L11 NiCu (R-3m) was studied in r2SCAN, from the Fermi surface, where its ⟨ω_p⟩ equals 5.70 eV.

Within r2SCAN, monoclinic Sc8CoCu2(11-1) surface (C2/m) is found to have a γ_surf of 1.38 J/m².